According to r²SCAN on HSE06 geometries, a substitutional Sn impurity at the As site in zinc-blende gallium arsenide (q = 0, S = 1/2, approximately C1 symmetry) (remark: probably depends on the cell's size; sensitive to the k-mesh) has a total net spin on arsenic atoms of 0.56 electrons, a total net spin on gallium atoms of 0.26 electrons and a total net spin on tin atoms of 0.18 electrons.

At the r²SCAN on HSE06 geometries level, As on N's site next to Fe on Ga's site in wurtzite GaN (space group P63mc) (charge -1, spin 2, about C1 symmetry) shows a total net spin on arsenic atoms of 0.07 electrons, a total net spin on iron atoms of 3.41 electrons, a total net spin on gallium atoms of 0.12 electrons and a total net spin on nitrogen atoms of 0.40 electrons.

According to PBEsol on HSE06 geometries, As at a substitutional site complexed with Se at a substitutional site in diamond cubic silicon (space group Fd-3m) (S = 1/2 center, net charge 0, symmetry ~C3v) (remark: probably depends on the cell's size) has a total net spin on arsenic atoms of 0.01 electrons, a total net spin on selenium atoms of 0.03 electrons and a total net spin on silicon atoms of 0.97 electrons.